Computed values

PBE predicts that a (11$\bar{2}$0) slab of CdHgZnS$_3$ (space group P3m1) (6.1 Å slab) has a surface energy σ of 0.3 J m-2.
MS2 predicts that the (110) surface of LiZn (space group Pm-3m) (10.7 Å film) (remark: doubtful: it includes the strain energy of another functional's geometry) has a surface energy σ of 0.8 J m-2.